* amorphous In-Ga-Zn oxide (In:Ga:Zn = 2:1:2), Zn atom (bonded to 4 O; 3.73 Å from the defect) at an O vacancy holding two H (charge +2; as one H on metal and a hydroxyl; the missing O was bonded to 3 In and 1 Zn; nearest metals Zn at 1.9 Å, In at 2.1 Å, In at 2.2 Å, Ga at 3.7 Å and In at 3.8 Å): r2SCAN (remark: such values missed their lab check; a learned potential made the glass) C_Q (e²qQ/h) of ⁶⁷Zn 15.7 MHz, EFG tensor asymmetry 0.68
* In-Ga-Zn oxide (amorphous, 2:1:3 metal atomic ratio), Zn atom (bonded to 5 O; 3.80 Å from the defect) at an O vacancy holding one H (charge -1; as H on metal; the missing O was bonded to 2 In and 2 Zn; nearest metals Zn at 1.5 Å, In at 1.7 Å, Zn at 2.1 Å, In at 2.5 Å and In at 3.5 Å): HSE06 on r2SCAN geometries (remark: such values missed their lab check; a learned potential made the glass; it may ionize in a larger cell; metals trap two of the electrons, and in HSE06 such forms are almost never as stable as charge +1) C_Q (e²qQ/h) of ⁶⁷Zn -21.6 MHz
* amorphous oxide of In and Zn in the atomic ratio 1:5, Zn atom (bonded to 4 O; 3.94 Å from the defect) at an O vacancy holding one H (charge +1; as H on metal; the missing O was bonded to 4 Zn; nearest metals Zn at 1.9 Å, Zn at 2.0 Å, Zn at 2.2 Å, Zn at 2.3 Å and Zn at 2.7 Å): LAK on r2SCAN geometries (remark: such values missed their lab check; a learned potential made the glass) C_Q (e²qQ/h) of ⁶⁷Zn 20.9 MHz
* amorphous oxide of Ga and Zn in the atomic ratio 1:5, Zn atom (bonded to 4 O at 1.96 to 2.06 Å) (the highest in coupling of 3 such), quenched, defect-free, sample ID 4: r2SCAN with semicore states (remark: such values missed their lab check; a learned potential made the glass) C_Q (e²qQ/h) of ⁶⁷Zn 24.6 MHz
* amorphous oxide of Ga and Zn in the atomic ratio 1:2, Zn atom (bonded to 4 O at 1.94 to 2.06 Å), quenched, defect-free, sample ID 3: r2SCAN with semicore states (remark: such values missed their lab check; a learned potential made the glass) C_Q (e²qQ/h) of ⁶⁷Zn 18.7 MHz
* In-Ga-Zn oxide (amorphous, 1:1:2 metal atomic ratio), Zn atom (bonded to 4 O; 3.51 Å from the defect) at an O vacancy (charge 0; the missing O was bonded to 1 Ga and 2 Zn; nearest metals Zn at 1.6 Å, Ga at 1.6 Å, Zn at 2.1 Å, Zn at 3.3 Å and Ga at 3.3 Å): LAK on r2SCAN geometries (remark: such values missed their lab check; a learned potential made the glass; includes a lasting rearrangement of the glass) C_Q (e²qQ/h) of ⁶⁷Zn -15.4 MHz
* In-Ga-Zn oxide (amorphous, 3:1:2 metal atomic ratio), Zn atom (bonded to 4 O; 2.83 Å from the defect) at an O vacancy with one H 3.6 Å away (charge -1; as H on metal; the missing O was bonded to 3 In and 1 Ga; the metals nearest to the vacant site are Zn at 1.5 Å, Ga at 1.6 Å, In at 2.5 Å, Zn at 2.8 Å and Zn at 3.5 Å): HSE06 on r2SCAN geometries (remark: such values missed their lab check; a learned potential made the glass; it may ionize in a larger cell; metals trap two of the electrons, and in HSE06 such forms are almost never as stable as charge +1) C_Q (e²qQ/h) of ⁶⁷Zn 14.5 MHz
* amorphous Ga-Zn oxide (Ga:Zn = 1:1), Zn atom (bonded to 4 O at 1.91 to 2.04 Å), defect-free, quenched sample 8: r2SCAN with semicore states (remark: such values missed their lab check; a learned potential made the glass) C_Q (e²qQ/h) of ⁶⁷Zn 22.0 MHz
* amorphous oxide of In and Zn in the atomic ratio 1:1, Zn atom (bonded to 4 O at 1.92 to 2.04 Å), quenched, defect-free, sample ID 6: r2SCAN with semicore states (remark: such values missed their lab check; a learned potential made the glass) C_Q (e²qQ/h) of ⁶⁷Zn 29.5 MHz
* In-Ga-Zn oxide (amorphous, 3:1:1 metal atomic ratio), Zn atom (bonded to 5 O at 1.95 to 2.22 Å), quenched, defect-free, sample ID 7: r2SCAN with semicore states (remark: such values missed their lab check; a learned potential made the glass; the sign means little, as η is near 1) C_Q (e²qQ/h) of ⁶⁷Zn 17.6 MHz
* In-Ga-Zn oxide (amorphous, 1:2:1 metal atomic ratio), Zn atom (neighbours O at 1.93, 1.95 and 1.96 Å; H at 1.68 Å; nearest metal Ga at 3.05 Å; 1.68 Å from the defect) at an O vacancy holding one H (charge -1; as H on metal; the missing O was bonded to 2 In, 1 Ga and 1 Zn; nearest metals Zn at 1.9 Å, In at 2.3 Å, In at 2.3 Å, Ga at 2.5 Å and In at 3.4 Å): HSE06 on r2SCAN geometries (remark: such values missed their lab check; a learned potential made the glass; it may ionize in a larger cell; metals trap two of the electrons, and in HSE06 such forms are almost never as stable as charge +1) C_Q (e²qQ/h) of ⁶⁷Zn 7.8 MHz, EFG tensor asymmetry 0.84
* amorphous In-Ga-Zn oxide (In:Ga:Zn = 1:3:6), Zn atom (bonded to 4 O; 3.13 Å from the defect) at an O vacancy (charge +2; the missing O was bonded to 3 In and 1 Zn; nearest metals Zn at 2.4 Å, In at 2.4 Å, In at 2.5 Å, In at 2.7 Å and In at 2.9 Å): r2SCAN (remark: such values missed their lab check; a learned potential made the glass; includes a lasting rearrangement of the glass) C_Q (e²qQ/h) of ⁶⁷Zn 25.7 MHz, EFG tensor asymmetry 0.88
* amorphous Ga-Zn oxide (Ga:Zn = 2:1), Zn atom (bonded to 4 O; 3.91 Å from the defect) at an O vacancy holding one H (charge +1; as H on metal; the missing O was bonded to 2 Ga and 1 Zn; nearest metals Ga at 2.1 Å, Zn at 2.4 Å, Ga at 2.5 Å, Ga at 2.6 Å and Zn at 3.2 Å): HSE06 on r2SCAN geometries (remark: such values missed their lab check; a learned potential made the glass) C_Q (e²qQ/h) of ⁶⁷Zn 23.8 MHz
* amorphous Ga-Zn oxide (Ga:Zn = 5:1), Zn atom (bonded to 4 O; 3.75 Å from the defect) at interstitial H (charge -1; as a hydroxyl; nearest metals Ga at 2.5 Å, Zn at 2.5 Å, Ga at 2.6 Å, Ga at 2.7 Å and Ga at 2.9 Å): r2SCAN (remark: such values missed their lab check; a learned potential made the glass; metals trap two of the electrons) C_Q (e²qQ/h) of ⁶⁷Zn -21.9 MHz, EFG tensor asymmetry 0.71
* In-Ga-Zn oxide (amorphous, 4:1:1 metal atomic ratio), Zn atom (bonded to 4 O; to 5 O without the defect; 2.50 Å from the defect) at an O vacancy (charge 0; the missing O was bonded to 3 In and 2 Zn; nearest metals In at 1.5 Å, In at 2.3 Å, In at 2.4 Å, Zn at 2.4 Å and Zn at 2.5 Å): r2SCAN (remark: such values missed their lab check; a learned potential made the glass) C_Q (e²qQ/h) of ⁶⁷Zn 16.1 MHz, EFG tensor asymmetry 0.39
* amorphous oxide of In and Zn in the atomic ratio 1:3, Zn atom (bonded to 4 O; 3.18 Å from the defect) at interstitial H (charge +1; as a hydroxyl; nearest metals Zn at 2.3 Å, In at 2.5 Å, In at 2.5 Å, In at 2.7 Å and In at 2.8 Å): r2SCAN (remark: such values missed their lab check; a learned potential made the glass) C_Q (e²qQ/h) of ⁶⁷Zn 19.8 MHz, EFG tensor asymmetry 0.39
* amorphous oxide of In and Zn in the atomic ratio 5:1, Zn atom (bonded to 3 O; to 4 O without the defect; 1.59 Å from the defect) (the higher in coupling of 2 such) at an O vacancy (charge 0; the missing O was bonded to 1 In and 2 Zn; nearest metals Zn at 1.6 Å, Zn at 1.6 Å, In at 1.8 Å, In at 3.1 Å and In at 3.6 Å): HSE06 on r2SCAN geometries (remark: such values missed their lab check; a learned potential made the glass) C_Q (e²qQ/h) of ⁶⁷Zn 30.5 MHz
* In-Ga-Zn oxide (amorphous, 2:1:1 metal atomic ratio), Zn atom (bonded to 4 O and 1 H; to 5 O without the defect; 1.92 Å from the defect) at an O vacancy holding one H (charge +1; as H on metal; the missing O was bonded to 3 In and 1 Zn; nearest metals In at 2.0 Å, Zn at 2.0 Å, In at 2.3 Å, In at 2.4 Å and Ga at 3.2 Å): r2SCAN (remark: such values missed their lab check; a learned potential made the glass) C_Q (e²qQ/h) of ⁶⁷Zn 34.7 MHz, EFG tensor asymmetry 0.02
* In-Ga-Zn oxide (amorphous, 1:1:4 metal atomic ratio), Zn atom (bonded to 4 O; 3.53 Å from the defect) at interstitial H (charge -1; as H on metal; nearest metals Zn at 1.9 Å, In at 1.9 Å, Zn at 2.2 Å, Zn at 2.5 Å and Zn at 3.2 Å): r2SCAN (remark: such values missed their lab check; a learned potential made the glass; usually not the lowest form at this charge; includes a lasting rearrangement of the glass) C_Q (e²qQ/h) of ⁶⁷Zn -25.2 MHz, EFG tensor asymmetry 0.84
* amorphous oxide of In and Zn in the atomic ratio 1:2, Zn atom (bonded to 4 O at 1.91 to 2.00 Å), quenched, defect-free, sample ID 7: r2SCAN with semicore states (remark: such values missed their lab check; a learned potential made the glass) C_Q (e²qQ/h) of ⁶⁷Zn 21.6 MHz
* amorphous In-Ga-Zn oxide (In:Ga:Zn = 5:1:6), Zn atom (bonded to 4 O; 3.32 Å from the defect) (the higher in coupling of 2 such) at an O vacancy holding one H (charge -1; as H on metal; the missing O was bonded to 2 In and 1 Ga; nearest metals Ga at 1.6 Å, In at 1.7 Å, In at 2.4 Å, Zn at 3.3 Å and Zn at 3.7 Å): LAK on r2SCAN geometries (remark: such values missed their lab check; a learned potential made the glass; it may ionize in a larger cell; metals trap two of the electrons, and in HSE06 such forms are almost never as stable as charge +1) C_Q (e²qQ/h) of ⁶⁷Zn 30.0 MHz
* amorphous In-Zn oxide (In:Zn = 2:1), Zn atom (with a share of the trapped electrons; neighbours O at 1.96, 1.99 and 2.08 Å; nearest metal In at 2.82 Å; 4.08 Å from the defect) at interstitial H (charge -1; as a hydroxyl; nearest metals Zn at 2.5 Å, In at 2.5 Å, Zn at 2.5 Å, In at 2.9 Å and Zn at 3.1 Å): r2SCAN (remark: such values missed their lab check; a learned potential made the glass; it may ionize in a larger cell; metals trap two of the electrons, and in HSE06 such forms are almost never as stable as charge +1) C_Q (e²qQ/h) of ⁶⁷Zn -20.5 MHz, EFG tensor asymmetry 0.38
* In-Ga-Zn oxide (amorphous, 3:2:1 metal atomic ratio), Zn atom (bonded to 4 O at 1.93 to 2.06 Å), quenched, defect-free, sample ID 4: r2SCAN with semicore states (remark: such values missed their lab check; a learned potential made the glass) C_Q (e²qQ/h) of ⁶⁷Zn 22.1 MHz
* melt-quenched amorphous InGaZnO$_{4}$ (quench rate 270 K/ps), Zn atom (bonded to 4 O; 3.18 Å from the defect) at interstitial H (charge +1; as a hydroxyl; nearest metals Zn at 2.3 Å, Zn at 2.6 Å, In at 2.7 Å, Ga at 2.7 Å and Zn at 2.7 Å): LAK on r2SCAN geometries (remark: such values missed their lab check; a learned potential made the glass) C_Q (e²qQ/h) of ⁶⁷Zn 26.3 MHz